Within r2SCAN+SOC, intermetallic IrAg2Zn8 (Immm, orthorhombic) is found to have a mean density of states in a window of roughly ±0.4 eV centred on EF of 0.253 states/eV per atom.